At the HSE06 level, the Ti_Hf-F_O complex in monoclinic HfO2 (charge 0, spin 1/2, on the O site with 3 Hf at a mean 2.08 Å, about C1 symmetry, nucleus: F with 2 Hf at 2.12 to 2.24 Å and 1 Ti at 2.21 Å, part of the defect, 2.21 Å from the atom with the most spin) (remark: in a test radical the isotropic part was over 25% off the all-electron value) shows a principal ¹⁹F hyperfine value (smallest in size) of -9.84 MHz, a principal ¹⁹F hyperfine value (middle in size) of -13.1 MHz, a principal ¹⁹F hyperfine value (largest in size) of 24.6 MHz and a core-polarization part of the isotropic ¹⁹F hyperfine coupling of -4.81 MHz.